Simulation summary

crystal & symmetry & system & functional & remark & ionization potential (IP) [eV] \\
\hline
GeBiSbTe4 & R3m & freestanding sheet, 1-layer & SCAN & doubtful & 4.77 \\
InAlSbAs & P3m1 & (11-20) surface, 15.3 Å film & vdW-DF-C09 & - & 4.83 \\
(11-20) LiAgF2 surface & P63/mmc & 5.9 Å slab & PBEsol & - & 6.21 \\
BiSbSeTe2 & R3m & sheet, 1 layer & PBE+D3(BJ) & doubtful & 5.16 \\
ordered SnS1.5Se0.5 & - & neutral point defect Se_S (site 1 of 3) in a sheet, 36-atom supercell & HSE03 & - & 6.63 \\
GST-225 (Ge2Sb2Te5) & Cm & (010)-oriented surface, 6.0 Å slab & WC & - & 4.55 \\
(100) β-gallium(III) oxide surface & C2/m & 6.1 Å slab & PBE+D3 & - & 7.06 \\
BiSbS3 & P21/m & freestanding sheet, N = 2 layers & HSE06@PBE & - & 6.13 \\